According to r2SCAN, Pd3Ag4 in C2/m has a Pd 4d partial density of states at the Fermi level per eV per Pd atom of 0.61 and an Ag 4d partial density of states at the Fermi level per eV per Ag atom of 0.051. At the HSE06 level, Ir2Si3 in P63/mmc shows a theoretical bandgap of 0.00 eV. According to r2SCAN, monoclinic ZrSrSi2O7 in P21/c has an elastic modulus c44 of 93.8 GPa, an elastic modulus c55 of 41.1 GPa, an elastic modulus c66 of 54.5 GPa, an elastic modulus c15 of -10.1 GPa, an elastic modulus c25 of -4.9 GPa and an elastic modulus c35 of 2.9 GPa. At the r2SCAN level, monoclinic intermetallic Au8Zn2Sn in C2/m shows a g(EF) of 0.31 per eV per atom. According to r2SCAN+U+rVV10 shifted to the HSE06 gap, Tl3MnBr5 in I4/mcm has a photon energy at which the direct absorption coefficient reaches 1 μm⁻¹ of 3.59 eV, a theoretical absorption onset relative to the band gap of 0.03 eV, a photon energy at which the direct absorption coefficient reaches 10 μm⁻¹ of 4.14 eV, a direct absorption coefficient at 589 nm of 0.00 per μm and a limiting efficiency of a 0.5-micrometre-thick solar cell based on the direct absorption spectrum of 0.8 %. According to r2SCAN, CsSmP4O12 in P21/c has a 5p-projected electron count per Cs site in the occupied bands of 6.0, a DOS-weighted average of E − E_VBM over occupied Cs 5p states of -5.40 eV, a 5d-projected electron count per Sm site in the occupied bands of 1.1, a DOS-weighted average of E − E_VBM over occupied Sm 5d states of -3.41 eV, a 3p-projected electron count per P site in the occupied bands of 1.1 and a DOS-weighted average of E − E_VBM over occupied P 3p states of -5.38 eV. At the r2SCAN level, CaGaAl2 in Pnma shows an elastic modulus c11 of 103 GPa, an elastic modulus c12 of 24.4 GPa, an elastic modulus c13 of 33.4 GPa, an elastic modulus c22 of 115 GPa, an elastic modulus c23 of 31.6 GPa and an elastic modulus c33 of 121 GPa. According to r2SCAN, rhombohedral nickel manganese selenide NiMnSe3 in R-3 has a mean atoms-in-molecules (AIM) basin volume for Ni of 11.2 Å³, a mean atoms-in-molecules (AIM) basin volume for Mn of 10.7 Å³ and a mean atoms-in-molecules (AIM) basin volume for Se of 24.4 Å³.